RPBE gives magnesium substituted for nickel at the (110) twin boundary in MnP-structured NiSi (one solute atom per 0.68 nm²) (remark: not checked against measurements; the fracture surfaces are metastable) a Rice-Wang change in work of separation per solute atom, solute left in its as-cleaved position (negative if embrittling) of -1.77 eV.